According to DFT-HSE06, the Zn<sub>8</sub>Ag<sub>2</sub>Ir(001) surface (space group Immm, orthorhombic) (film 5.7 angstroms in thickness) (remark: doubtful: it includes the strain energy of another functional's geometry) has a γ<sub>surf</sub> of 0.89 J/m2.
At the DFT-PBEsol level, NbTa<sub>2</sub>SbO<sub>10</sub> (space group Pm, monoclinic) shows a direction-averaged optical dielectric constant of 4.136 and a static refractive index n(0) averaged over directions of 2.034.
According to DFT-PBEsol, Ni<sub>5</sub>Mn<sub>2</sub>Cr (space group I4/mmm, tetragonal) (remark: doubtful) has an aggregate compressional wave velocity V<sub>P</sub> of 6.264 km/s, an aggregate shear-wave velocity V<sub>S</sub> of 3.511 km/s and a Debye temperature from elastic constants of 524.7 K.
According to PBEsol+DMFT, Ni<sub>2</sub>NbZrSi<sub>4</sub> (space group P4mm, tetragonal) has a largest local d moment surviving at long times in the paramagnet of 0.125 Bohr magnetons, a highest instantaneous on-site magnetic moment of the d electrons of 1.721 Bohr magnetons and a quasiparticle mass enhancement of 1.200.